Sr4Ca6PdIr3 (space group P1) by PET-MAD-S 1.6 (machine-learned potential) -> polycrystalline transverse sound velocity 1.758 km s⁻¹, Debye temperature derived from elastic moduli 188.0 K
Ni2AsPO8 (space group Imm2) by r2SCAN -> calculated density 5.495 g/cc, mean nearest-neighbor separation 1.749 Å, lattice parameter a 6.171 Å, cell parameter along the b axis 6.177 Å, lattice parameter c 5.569 Å, mean nearest-neighbour (NN) distance of arsenic for a coordination number of 6 1.856 Å
Mg14 Mn1 Y1 (space group P-6m2), neutral Mn-on-Mg antisite (Mn_{Mg}) (next to 12 Mg), relative to the pure elements, supercell of 32 atoms by AM05 (remark: doubtful: it includes the strain energy of another functional's geometry) -> energy of formation 1.1 eV
Ca3 Ir2 Rh6 Sr1 (space group R3m) by PBEsol -> average volume per atom 18 Å³ per atom
HfNb2Ge (space group Cmcm), (001) surface, 6.1 Å film by r2SCAN -> mean nearest-neighbor separation 2.731 Å, extent of the slab's atomic coordinates along the surface normal 4.140 Å, minimum nearest-neighbour distance 2.665 Å
SrCa4Mg (space group P4/mmm) by PBEsol (remark: without LO-TO splitting) -> highest-frequency Γ mode without LO–TO splitting 196 cm^-1
C3 Co1 N3 Sr3 (0001) surface (space group P6_3/m), 5.3 Å thick film by GAM -> computed E_gap 0.2 eV
ruthenia (space group Pa-3), As substitutional on Ru (As_{Ru}), substituted fraction x = 1/8 by MACE-MPA-0 (machine-learned potential) -> ΔE_sub 0.2 eV
As1 Ca1 K1 (100) surface (space group P4/nmm), 5.1 Å thick film by LDA -> electron affinity 2.1 eV
tantalum(IV) oxide (110) surface (space group I4_1/a), 10.2 Å thick film by SG4 -> density of states N(E) averaged over approximately E_F ± 0.2 eV 0.235 states/eV per atom
Ge1 Ni1 Pd1 (space group P4/nmm), Sn substitutional on Ge (Sn_{Ge}), substituted fraction x = 1/8 by r2SCAN -> ΔE_sub 0.6 eV
Ga2 S3 Se1 Tl2 (space group Pm) by optB88-vdW -> computed E_gap 1.0 eV
Al1 Cu1 S1 Te1 (space group I2_12_12_1), Ge substitutional on Al (Ge_{Al}), substituted fraction x = 1/8 by LDA (remark: doubtful: it includes the strain energy of another functional's geometry) -> ΔE_sub 1.9 eV
Co3 Fe4 Mn1 (space group R-3m) by PBEsol -> density of states N(E) averaged over approximately E_F ± 0.4 eV 0.740 states/eV per atom, spin polarisation near the Fermi level 13.60 %, maximum site-projected spin moment 2.682 μ_B
CdZn3Te4 (space group R3m), (11-20) surface, 6.5 Å film by HLE16 -> computed E_gap 2.5 eV
Ba8 Pd2 Pt3 (space group C2/m), neutral Pd vacancy defect (Vac_{Pd}), relative to the pure elements, supercell of 26 atoms by r2SCAN+rVV10 -> energy of formation 0.7 eV
Mn1 Nb3 Se6 (space group P6_322) by PBEsol+DMFT -> largest long-lived d-shell local moment in the paramagnetic state 4.223 μ_B, maximum instantaneous local moment of a d shell 4.290 μ_B
Co2 Sc2 Zn1, thin (100)-oriented layer, around 10 Å in thickness, indices relative to the ordered structure's axes, outermost Co exchanged for Mn by PBEsol -> total magnetic moment per atom 0.4 μB/atom
Pb2 S1 Te1 (space group R3m) by MACE-MPA-0 (machine-learned potential) -> average volume per atom 33 Å³ per atom
cobalt diselenide (001) surface (space group Fd-3m), 11.9 Å thick film by HSE06 -> work function 5.7 eV
Cu1 P1 Y1 (space group I4_1md) by r2SCAN+SOC -> density of states N(E) averaged over approximately E_F ± 0.4 eV 0.378 states/eV per atom
Ge3 Si10 Sn3 (space group Cm), Ga substitutional on Ge (Ga_{Ge}) (site 1 of 3), substituted fraction x = 1/6 by r2SCAN -> lattice parameter a 15.02 Å, cell parameter along the b axis 3.969 Å, lattice parameter c 13.92 Å, average of the 4 shortest interatomic distances from the doping site 2.487 Å, change in average atomic volume -0.079 %
C2 N5 Zr7 (space group C2/m), neutral Zr vacancy defect (Vac_{Zr}) (site 3 of 4), relative to the pure elements, supercell of 42 atoms by r2SCAN+SOC (remark: doubtful: it includes the strain energy of another functional's geometry) -> energy of formation 5.7 eV
Cr1 F6 Mg1 Rb1 (11-20) surface (space group P312), 5.2 Å thick film by r2SCAN+rVV10 -> maximum site-projected spin moment 2.440 μ_B